DFT (PBE) gives a phosphorus dopant on a sulfur site (P_S) (site 4 of 5) in a sheet of W2MoS5Se (1 of 15 replaced) a lattice parameter along the a axis of 3.221 angstrom, a unit-cell parameter b of 16.72 angstrom, a distance between the outermost atomic planes of 3.302 angstrom, an average distance from the dopant site to its 3 nearest neighbors of 2.428 angstrom and a relative variation of the area per atom of 0.808 %.